{"compound": "amorphous InGaZnO4", "system": "O atom (bonded to 1 Ga and 2 Zn at 1.81 to 1.93 Å), defect-free, quenched sample 1", "method": "r²SCAN with semicore states", "remark": "such values missed their lab check; a learned potential made the glass; the sign means little, as η is near 1", "¹⁷O C_Q [MHz]": 3.89}